At the r²SCAN level, Li4P2S6 (P-3m1) shows a Fröhlich polaron constant α of conduction electrons of 1.64, a conduction-band polaron binding energy of 77 meV, an electron polaron effective mass of 0.94 m₀, a valence-band Fröhlich constant of 1.69, a binding energy E_pol of a hole polaron of 80 meV and a hole polaron effective mass of 1.1 m₀.